Calculated properties

compound & case & functional & remark & principal ²⁹Si hyperfine value (smallest in size) [MHz] & principal ²⁹Si hyperfine value (middle in size) [MHz] & principal ²⁹Si hyperfine value (largest in size) [MHz] \\
\hline
4H-silicon carbide & chlorine at the carbon position next to gallium at the silicon position, 4H polytype, charge +1, spin 1/2, on the hexagonal site of C and the hexagonal site of Si, about Cs symmetry, nucleus: Si with 3 C at 1.83 Å, 1 Cl at 2.47 Å and 3 Si at 2.62 to 2.63 Å, with the most spin & HSE06 hybrid DFT & the isotropic part lacks core polarization & -67.5 & -67.6 & -206 \\
Si (silicon) & gold on a lattice site next to a lithium interstitial, charge -1, spin 1/2, about C1 symmetry, nucleus: Si with 4 Si at 2.35 to 2.37 Å, 5.88 Å from the atom with the most spin & HSE06 hybrid DFT & the isotropic part lacks core polarization & -18.5 & -19.5 & -29.7 \\